Relaxed structures from a DFT study of interstitial O near the interface of SiO2 on Si(110)

They can include metastable forms and reference structures, such as a clean host or a free molecule. Learned potentials proposed many of the starting structures, and made any amorphous part.

A periodic cell (H12O147Si304, charge -2), relaxed in HSE06:
463
Lattice="10.8886 11.5491 0 -10.8886 11.5491 0 -0.1241 0.8352 31.0585" pbc="T T T"
Si 1.575 15.734 0.087
Si 1.541 4.106 0.548
Si -9.361 11.868 0.642
Si 1.527 11.919 0.602
Si -2.934 6.089 0.658
Si 2.88 6.06 0.703
Si 1.452 7.91 0.708
Si 2.715 9.896 0.733
Si -2.912 13.728 0.652
Si 7.905 13.731 0.652
Si 2.886 13.852 0.693
Si -2.895 17.646 0.665
Si 2.882 17.609 0.741
Si 1.455 19.451 0.734
Si -8.159 9.871 0.756
Si 8.062 9.943 0.83
Si 6.613 11.77 0.836
Si -7.964 13.76 0.781
Si 6.703 8.036 0.883
Si -4.159 8.082 0.869
Si -2.791 9.966 0.854
Si -4.233 11.799 0.873
Si -4.18 15.695 0.863
Si 6.651 15.704 0.884
Si 0.153 15.696 2.319
Si -1.385 2.213 2.443
Si 0.031 4.13 2.439
Si -1.324 13.826 2.441
Si 0.015 0.311 2.505
Si -1.365 6.056 2.463
Si 0.039 11.897 2.49
Si -1.323 17.559 2.467
Si -0.001 7.976 2.574
Si -1.303 9.954 2.644
Si -0.008 19.512 2.583
Si -1.338 21.465 2.633
Si 4.093 6.047 2.715
Si -6.879 9.895 2.727
Si 3.994 9.9 2.709
Si 4.005 13.792 2.749
Si -5.5 8 2.776
Si 5.386 8.013 2.792
Si -5.532 11.81 2.79
Si 5.314 11.84 2.758
Si -6.813 13.772 2.801
Si -5.458 15.681 2.796
Si 5.369 15.693 2.809
Si 4.053 17.624 2.76
Si -2.674 13.763 4.434
Si 1.26 15.701 4.445
Si -2.683 17.606 4.45
Si 1.294 4.139 4.475
Si -2.701 6.056 4.463
Si 1.31 7.979 4.543
Si -9.586 11.843 4.511
Si 1.307 11.863 4.505
Si 8.181 13.76 4.454
Si 2.663 6.056 4.562
Si -4.044 7.996 4.59
Si 6.84 7.98 4.606
Si -8.249 9.905 4.599
Si -2.689 9.922 4.561
Si 2.637 9.92 4.59
Si 8.174 9.923 4.555
Si -4.049 11.845 4.588
Si 6.805 11.839 4.561
Si -8.245 13.769 4.618
Si 2.633 13.797 4.611
Si -4.029 15.682 4.611
Si 6.832 15.684 4.599
Si 2.647 17.598 4.605
Si 1.301 19.523 4.554
Si -1.387 2.206 6.416
Si -0.037 4.137 6.421
Si -1.388 6.062 6.426
Si -0.023 11.844 6.45
Si -1.38 13.764 6.414
Si -0.025 15.69 6.418
Si -1.387 17.608 6.426
Si -0.031 0.286 6.454
Si 4.068 6.053 6.46
Si -5.454 7.982 6.484
Si -0.029 7.98 6.475
Si 5.429 7.985 6.49
Si -6.823 9.911 6.477
Si -1.369 9.916 6.494
Si 4.06 9.913 6.471
Si -5.454 11.837 6.479
Si 5.423 11.845 6.471
Si -6.821 13.764 6.491
Si 4.056 13.771 6.48
Si -5.446 15.683 6.488
Si 5.435 15.686 6.493
Si 4.062 17.607 6.48
Si -0.037 19.532 6.481
Si -1.384 21.461 6.488
Si 1.341 4.133 8.347
Si -2.745 13.758 8.345
Si 8.138 13.757 8.348
Si -2.753 6.061 8.355
Si 2.71 6.055 8.381
Si -4.113 7.985 8.414
Si 1.352 7.981 8.386
Si 6.773 7.982 8.418
Si -8.177 9.905 8.405
Si -2.75 9.908 8.398
Si 2.71 9.91 8.401
Si 8.131 9.909 8.396
Si -9.54 11.831 8.372
Si -4.108 11.835 8.402
Si 1.35 11.837 8.371
Si 6.773 11.835 8.393
Si -8.183 13.759 8.4
Si 2.706 13.765 8.398
Si -4.106 15.681 8.408
Si 1.338 15.686 8.35
Si 6.781 15.683 8.408
Si -2.753 17.61 8.352
Si 2.709 17.606 8.398
Si 1.347 19.53 8.391
Si -1.382 2.203 10.265
Si -0.026 4.134 10.268
Si -1.383 6.062 10.27
Si 4.062 6.056 10.308
Si -5.465 7.981 10.345
Si -0.013 7.981 10.31
Si 5.421 7.982 10.345
Si -6.827 9.903 10.338
Si -1.375 9.903 10.306
Si 4.06 9.904 10.335
Si -10.909 11.826 10.293
Si -5.469 11.828 10.32
Si -0.019 11.829 10.292
Si 5.417 11.83 10.316
Si -6.83 13.754 10.321
Si -1.381 13.754 10.266
Si 4.056 13.756 10.321
Si -5.469 15.679 10.322
Si -0.024 15.684 10.272
Si 5.419 15.68 10.325
Si -1.384 17.61 10.27
Si 4.062 17.607 10.32
Si -0.015 19.53 10.313
Si -1.379 21.451 10.303
Si 1.331 4.136 12.196
Si -2.741 6.059 12.195
Si 2.699 6.056 12.221
Si 1.338 7.981 12.248
Si -2.727 9.9 12.23
Si 8.159 9.9 12.228
Si -9.557 11.816 12.226
Si -4.097 11.815 12.228
Si 1.331 11.818 12.227
Si 6.789 11.815 12.223
Si -8.21 13.749 12.223
Si -2.745 13.748 12.188
Si 8.143 13.747 12.187
Si 2.679 13.751 12.225
Si -4.099 15.679 12.229
Si 1.33 15.685 12.201
Si 6.79 15.679 12.232
Si -2.741 17.608 12.194
Si 2.699 17.606 12.23
Si -4.1 7.988 12.271
Si 6.787 7.987 12.269
Si -8.187 9.901 12.265
Si 2.7 9.903 12.262
Si 1.337 19.529 12.251
Si -1.365 2.192 14.084
Si -0.027 4.125 14.115
Si -1.388 6.062 14.11
Si 4.082 6.07 14.125
Si -5.468 11.82 14.14
Si 5.419 11.822 14.136
Si -6.818 13.731 14.112
Si -1.366 13.741 14.086
Si 4.069 13.732 14.114
Si -5.479 15.663 14.136
Si -0.027 15.674 14.119
Si 5.41 15.663 14.141
Si -1.388 17.611 14.11
Si 4.083 17.619 14.132
Si -5.469 7.994 14.206
Si -0.019 7.977 14.181
Si 5.418 7.995 14.202
Si -6.849 9.902 14.216
Si -1.39 9.89 14.166
Si 4.038 9.903 14.213
Si -0.022 11.815 14.154
Si -0.019 19.525 14.184
Si -1.39 21.438 14.163
Si -0.022 23.363 14.153
Si 1.462 4.104 15.941
Si 1.46 15.653 15.946
Si -2.817 6.051 15.973
Si 2.714 6.066 16.021
Si -2.813 9.899 16.048
Si 8.075 9.9 16.044
Si -4.103 11.849 16.048
Si 6.786 11.85 16.043
Si -2.677 13.745 16.014
Si 8.212 13.746 16.011
Si -4.099 15.639 16.032
Si 6.789 15.639 16.038
Si -2.817 17.6 15.97
Si 2.715 17.613 16.026
Si 1.296 7.965 16.149
Si -9.562 11.845 16.09
Si 1.323 11.845 16.093
Si -8.116 13.711 16.05
Si 2.771 13.711 16.054
Si -4.189 7.982 16.195
Si 6.7 7.983 16.188
Si -8.221 9.894 16.165
Si 2.667 9.896 16.162
Si 1.296 19.513 16.151
Si 0.176 4.187 17.84
Si -1.387 5.93 17.789
Si 0.174 15.737 17.844
Si -1.39 17.48 17.788
Si -1.251 2.325 17.908
Si -1.254 13.876 17.914
Si -1.475 21.51 17.947
Si 4.032 5.967 17.956
Si -0.217 7.956 17.995
Si -1.481 9.959 17.955
Si -5.43 11.786 17.99
Si -0.052 11.816 18.026
Si 5.46 11.788 17.986
Si -6.761 13.723 17.988
Si 4.127 13.724 17.991
Si -5.426 15.648 17.981
Si 5.464 15.649 17.991
Si 4.03 17.516 17.962
Si -0.219 19.505 17.995
Si -0.046 23.366 18.022
Si 3.985 9.972 18.148
Si -5.619 7.928 18.167
Si 5.273 7.93 18.158
Si -6.906 9.972 18.153
O -2.299 5.502 19.101
O -2.291 14.307 19.122
O 8.6 14.304 19.117
O -2.303 17.053 19.098
H -7.662 13.738 19.177
H 3.228 13.734 19.181
O 0.996 4.325 19.278
O 3.111 5.888 19.314
O -2.361 10.09 19.348
O 8.538 10.1 19.341
O -4.469 11.688 19.322
O 6.426 11.694 19.314
O 0.992 15.878 19.281
O 3.104 17.444 19.315
O -10.031 11.608 19.382
O 0.855 11.603 19.381
O -4.516 15.668 19.36
O 6.379 15.667 19.369
O -7.762 10.301 19.535
O 3.127 10.301 19.529
O -4.841 7.655 19.609
O 6.065 7.66 19.593
Si -2.927 4.13 19.692
Si -2.935 15.683 19.693
Si 1.906 5.302 20.203
Si 7.427 10.84 20.247
Si 1.9 16.857 20.206
Si 0.29 7.907 20.276
Si -9.13 10.661 20.343
Si 1.761 10.661 20.341
Si -3.471 10.832 20.256
Si 0.28 19.46 20.279
O 1.068 9.255 20.717
O 1.061 20.808 20.716
O 1.053 6.553 20.76
O 1.043 18.107 20.759
H -1.026 7.923 20.937
H -1.036 19.479 20.938
Si -4.799 8.166 21.14
Si 6.103 8.172 21.123
O -4.244 9.684 21.088
O 6.657 9.69 21.077
O -2.587 4.12 21.243
O -2.615 15.682 21.245
O -2.822 11.869 21.305
O 8.073 11.881 21.296
O 2.477 4.479 21.455
O 2.473 16.04 21.458
O -8.967 11.449 21.729
O 1.926 11.45 21.724
O -6.266 8.194 21.829
O 4.625 8.215 21.794
O -3.906 7.192 22.093
O -3.913 18.746 22.089
O -5.965 15.48 22.348
O 4.921 15.492 22.341
O -7.833 13.621 22.38
O 3.056 13.628 22.356
Si -7.557 15.204 22.527
Si 3.327 15.21 22.526
Si -2.178 4.584 22.714
Si -2.18 16.132 22.716
O -1.712 6.141 22.793
Si -3.199 12.354 22.806
Si 7.681 12.364 22.791
O -4.294 13.532 22.798
O 6.597 13.549 22.782
O -1.721 17.691 22.79
Si 2.046 12.51 22.94
Si -8.844 12.498 22.951
O -0.956 3.692 23.245
O -0.955 15.231 23.21
Si -2.792 7.249 23.29
Si -2.797 18.8 23.29
O 0.671 1.665 23.418
Si -6.449 8.309 23.44
Si 4.442 8.329 23.401
O 0.672 13.214 23.41
Si -4.824 14.937 23.379
Si 6.055 14.947 23.373
O -2.484 20.396 23.435
O -2.475 8.84 23.452
O 6.996 11.139 23.55
O -3.552 4.373 23.559
O -3.888 11.126 23.564
O -1.873 12.794 23.575
O 9.006 12.802 23.575
O -3.552 15.914 23.566
O -7.664 9.287 23.793
O 3.209 9.279 23.764
Si -0.706 2.269 23.977
O 4.101 6.86 24.005
O 5.821 8.902 24.036
Si -0.702 13.826 23.984
O 4.078 18.399 24.047
O 2.921 4.031 24.054
O -5.055 8.873 24.057
O 2.921 15.57 24.052
Si -3.66 9.685 24.21
Si 7.226 9.695 24.193
O 2.655 11.755 24.236
O -8.255 11.745 24.256
O 0.789 10.03 24.627
O 0.782 21.557 24.642
H 0.375 9.173 24.726
O -3.043 6.82 24.849
Si -8.517 10.234 24.792
Si 2.382 10.249 24.766
O -5.565 14.805 24.819
O 5.327 14.808 24.813
O -3.065 18.38 24.843
H 0.347 20.732 24.861
Si -7.006 15.331 25.346
Si 3.87 15.302 25.354
Si 3.605 6.691 25.542
O -0.776 2.518 25.58
O -0.774 14.09 25.568
Si 3.565 18.209 25.584
O 2.005 6.96 25.653
O 7.609 9.927 25.739
O 1.972 18.469 25.694
O -3.274 9.913 25.756
O -0.591 7.134 25.933
O -0.629 18.789 25.894
O -1.805 4.864 26.141
O 3.991 5.219 26.087
Si -2.071 6.456 26.099
O -1.795 16.434 26.118
O 3.98 16.735 26.101
Si -2.063 18.021 26.085
O -8.023 9.999 26.318
O 2.882 9.999 26.288
H -4.196 12.235 26.307
H 6.695 12.254 26.282
O 3.265 14.145 26.272
O -7.636 14.218 26.31
O -6.55 7.805 26.411
O 4.376 7.828 26.373
Si 0.812 7.009 26.741
Si -1.415 3.423 26.764
Si -4.106 10.86 26.796
Si 6.792 10.882 26.779
Si -1.348 15.012 26.796
Si 0.742 18.529 26.757
O -5.569 10.234 26.935
O 5.331 10.259 26.951
Si -6.814 9.246 27.095
Si 4.093 9.263 27.071
O -2.745 7.017 27.447
O 8.145 14.341 27.439
O -2.737 14.384 27.411
O -2.764 18.571 27.434
O 1.409 12.697 27.545
O -9.481 12.814 27.611
O 0.587 17.203 27.574
O 0.908 5.714 27.665
O 0.997 8.257 27.727
Si -8.216 13.8 27.75
Si 2.622 13.755 27.706
O 1.001 19.782 27.745
O -0.389 3.564 28.007
O -0.345 15.077 28.016
O -3.4 10.819 28.242
O 7.514 10.855 28.218
O -1.013 11.956 28.348
O 9.898 11.996 28.379
O 2.118 15.056 28.438
O 2.193 3.597 28.514
Si 0.819 4.434 28.621
O 3.89 8.888 28.631
O -1.216 9.366 28.575
O -7.106 13.031 28.637
O 3.754 12.984 28.601
O -1.188 20.952 28.55
O -3.552 4.948 28.699
O -6.994 8.917 28.667
Si -3.479 6.543 28.804
Si -10.314 12.073 28.78
Si 0.553 12.066 28.75
O 5.936 14.349 28.838
O -4.947 14.413 28.849
Si -3.405 14.903 28.784
Si 7.435 14.904 28.788
Si 0.846 16.079 28.78
O -3.485 16.503 28.786
Si -3.454 18.097 28.808
O -4.964 7.169 28.895
Si 0.349 9.131 28.908
Si -1.955 10.769 28.916
Si 8.95 10.786 28.908
O -4.973 18.675 28.882
Si 0.371 20.681 28.907
O 1.136 22.116 28.935
O 1.106 10.549 28.966
Si 4.779 7.986 29.648
Si -6.052 8.08 29.693
Si -6.05 13.628 29.708
Si 4.802 13.566 29.675
O 1.932 17.135 29.653
O -2.589 6.938 30.113
O -2.615 14.409 30.114
O 8.284 14.503 30.121
O -2.597 18.572 30.11
O 0.591 4.858 30.162
O -10.182 12.841 30.201
O 0.685 12.805 30.176
O 0.126 15.902 30.326
O 3.763 7.009 30.449
O 0.489 8.457 30.366
O 0.464 20.084 30.396
O -2.053 10.888 30.516
O 8.822 10.897 30.506
O 5.559 12.413 30.531
O -5.192 9.138 30.568
O -5.324 12.483 30.583
O 5.533 8.98 30.667
H -7.325 10.711 30.685
H 3.553 10.691 30.668
O 4.057 14.532 30.719
O -6.878 14.592 30.711
O 3.959 18.748 30.693
H -5.292 16.589 30.816
H 5.584 16.586 30.798
